Simulation summary

cubic Y2O3, N(O)-F(O) complex, charge -1, spin 1/2, about C1 symmetry, nucleus: Y with 6 O at 2.28 to 2.34 Å, 3.84 Å from the atom with the most spin / PBEsol on HSE06 geometries (remark: hardly checked against measurements for such a metal; this charge is never the stable one; the orbital term is left out, and may be large; the isotropic part lacks core polarization) / A_iso(⁸⁹Y) -33.3 MHz / axial component b of the ⁸⁹Y hyperfine tensor (where A∥ = a + 2b) -1.28 MHz